At the transition-state theory on optB88-vdW//r2SCAN+rVV10 level, the reaction O-H* + RuCp2 → O-Ru(C5H5)* + CpH (RuCp2 = bis(cyclopentadienyl)ruthenium) on native-oxide model for ruthenium consisting of a disordered RuO₂ layer on Ru(0001) with 3.8 OH per square nanometre (1.57 nm² cell, gas at 10 Pa) (remark: r2SCAN+rVV10 missed its lab check on sticking probabilities; its electronic state is in doubt; one patch of a glass that a learned potential made) shows an E_a(from adsorbed state, 250 °C) in the Arrhenius rate law of 1.30 eV, a common logarithm of the forward reaction rate coefficient (per second, from the adsorbed state) at 250 °C of 0.5, a lg(k_rev/s⁻¹), T = 250 °C of 5.4 and a log10 of the reaction probability at 250 °C of -6.6.
At the rev-vdW-DF2//r2SCAN+rVV10 level, an inhibitor layer of butanethiol (bound by BuSH → C4H9S* + ½ H2) on Ta(110) (clean surface) (1.23 nm² cell) (remark: r2SCAN+rVV10 missed its lab check on layers' densities and losses) shows a saturation coverage θ_sat (filled until no sites remain or further molecules gain over 2.0 eV less than the first) of 6.5 molecules per nm².
According to transition-state theory on optB88-vdW//r2SCAN+rVV10, the reaction Si2Cl6 → Si2Cl5* + Cl* at a full inhibitor layer of butanethiol (bound by BuSH → C4H9S* + ½ H2; 6.1 per nm²), less one molecule per cell, on W(110) (clean surface) (1.48 nm² cell, gas at 10 Pa) (remark: not checked against measurements; from a constrained structure, not a true saddle; other bonds change too; the inhibitors move aside, over an unknown barrier; the reference layer relaxed to a lower form; with estimated vibrations) has a log10 of the site-normalised net rate (s⁻¹) at 250 °C, parallel reactions not considered of -18.0, a log10 of the site-normalised net rate (s⁻¹) at 400 °C, parallel reactions not considered of -14.2 and a log10 of the site-normalised net rate (s⁻¹) at 550 °C, parallel reactions not considered of -13.1.
At the transition-state theory on r2SCAN+rVV10 level, the reaction [C8H17O3P]H* + Ru(EtCp)2 → [C8H17O3P]Ru(EtCp)* + EtCpH (Ru(EtCp)2 = bis(ethylcyclopentadienyl)ruthenium) at a full inhibitor layer of octylphosphonic acid (bound by OctPO3H2 + NH2* → PC8H18O3* + NH3; 4.3 per nm²), less one molecule per cell, on non-crystalline Si₃N₄ with 4.3 surface NH₂ and 4.3 surface NH per square nanometer (1.16 nm² cell, gas at 10 Pa) (remark: not checked against measurements; from a constrained structure, not a true saddle; its edge-sharing tetrahedra may be unusually reactive; one patch of a glass that a learned potential made; the reference layer relaxed to a lower form; the slab has a lower form; with estimated vibrations) shows an E_a(from adsorbed state, 250 °C) in the Arrhenius rate law of 1.71 eV, a log10 of the attempt frequency for reaction from the adsorbed state in s⁻¹ at 250 °C of 12.9, a common logarithm of the forward reaction rate coefficient (per second, from the adsorbed state) at 250 °C of -3.5, a lg(k_rev/s⁻¹), T = 250 °C of 10.4 and a log10 of the forward rate per site in s⁻¹ at 250 °C, ignoring the reverse reaction of -12.9.
At the r2SCAN+rVV10 level, the reaction Ru(acac)2(CO)2 → C12H13O6Ru* + H* (by C-H scission; Ru(acac)2(CO)2 = bis(acetylacetonato)dicarbonylruthenium) on Mo(110) (clean surface) (1.54 nm² cell) (remark: not checked against measurements) shows a reaction energy to the adsorbed products relative to the separated reactants (annealed surface) of -6.71 eV.
According to transition-state theory on rev-vdW-DF2//r2SCAN+rVV10, the reaction Cl* + HfCp(NMe2)3 → NMe2* + Hf(C5H5)Cl(NMe2)2 (HfCp(NMe2)3 = (cyclopentadienyl)tris(dimethylamido)hafnium) on Cl-covered α-cristobalite SiO₂(101) (Cl coverage 4.9 nm⁻²) (1.63 nm² cell, gas at 10 Pa) (remark: this method missed its lab check on sticking probabilities; a lower path may exist) has an E_a(from adsorbed state, 250 °C) in the Arrhenius rate law of 0.96 eV, a common logarithm of the forward reaction rate coefficient (per second, from the adsorbed state) at 250 °C of 1.2, a lg(k_rev/s⁻¹), T = 250 °C of -5.7 and a log10 of the reaction probability at 250 °C of -12.8.
At the transition-state theory on r2SCAN+rVV10 level, the reaction Ru(EtCp)2 → C14H17Ru* + H* (by C-H scission; Ru(EtCp)2 = bis(ethylcyclopentadienyl)ruthenium) at a full inhibitor layer of pinacolborane (bound by HBpin → BC6H12O2* + ½ H2; 2.5 per nm²), less one molecule per cell, on Ru(0001) (clean surface) (1.57 nm² cell, gas at 10 Pa) (remark: not checked against measurements; an unconfirmed saddle; with estimated vibrations) shows an E_a(from adsorbed state, 250 °C) in the Arrhenius rate law of 0.09 eV, a log10 of the attempt frequency for reaction from the adsorbed state in s⁻¹ at 250 °C of 13.1, a common logarithm of the forward reaction rate coefficient (per second, from the adsorbed state) at 250 °C of 12.2 and a log10 of the reaction probability at 250 °C of 0.0.
According to HSE06-D3(BJ)//r2SCAN+rVV10, the reaction O-H* + MoF6 → O-MoF5* + HF at a full inhibitor layer of bis(dimethylamino)dimethylsilane (bound by SiMe2(NMe2)2 + H* → SiC4H12N* + C2H7N; 1.8 per nm²), less one molecule per cell, on amorphous Al₂O₃ with 7.2 OH per 100 Å² of surface (1.11 nm² cell) (remark: not checked against measurements; one patch of a glass that a learned potential made; the slab has a lower form) has an E_TS(inhibited) − E_TS(uninhibited), each at its best site of 0.08 eV.
According to transition-state theory on r2SCAN+rVV10, the reaction [C2H5O]* + MoCl5 → Cl* + [C2H5O]MoCl4 at a full inhibitor layer of ethanol (bound by EtOH + OH* → C2H5O* + H2O; 4.5 per nm²) on hydroxylated monoclinic ZrO2(-111), with 4.5 bridging OH per nm² (1.33 nm² cell, gas at 10 Pa) (remark: not checked against measurements; from a constrained structure, not a true saddle; the top may be a constrained point on the way into the layer; with estimated vibrations) has an E_a(from adsorbed state, 400 °C) in the Arrhenius rate law of 0.11 eV, a log10 of the attempt frequency for reaction from the adsorbed state in s⁻¹ at 400 °C of 12.0, a common logarithm of the forward reaction rate coefficient (per second, from the adsorbed state) at 400 °C of 11.1 and a log10 of the reaction probability at 400 °C of -1.7.
According to optB88-vdW//r2SCAN+rVV10, H2O adsorbed on a full inhibitor layer of 1-octanethiol (bound by OctSH + OH* → C8H17S* + H2O; 4.2 per nm²) on amorphous HfO₂ with 6.7 OH per 100 Å² of surface (1.19 nm² cell) (remark: r2SCAN+rVV10 missed its lab check on layers' densities and losses; one patch of a glass that a learned potential made) has a molecular E_ads, negative for exothermic adsorption of -1.06 eV.
At the rev-vdW-DF2//r2SCAN+rVV10 level, the reaction Ru(EtCp)2 → Ru(EtCp)* + EtCp* (Ru(EtCp)2 = bis(ethylcyclopentadienyl)ruthenium) on bare Ir(111) (1.02 nm² cell) (remark: r2SCAN+rVV10 missed its lab check on barriers; a higher saddle may lie on the way; crowded by its periodic images; the adsorbed molecule has a nearly broken bond) shows an activation barrier from the adsorbed state of 0.54 eV.
At the transition-state theory on r2SCAN+rVV10 level, tetrakis(dimethylamido)hafnium adsorbed on a full inhibitor layer of aniline (bound by aniline + OH* → C6H6N* + H2O; 4.9 per nm²), less one molecule per cell, on hydroxylated wurtzite ZnO(0001), with 5.6 bridging OH per nm² (1.44 nm² cell) (remark: not checked against measurements; the polar slab has an unscreened field; with estimated vibrations) shows a decadic logarithm of the molecular desorption rate constant in s⁻¹ at 150 °C of 12.1.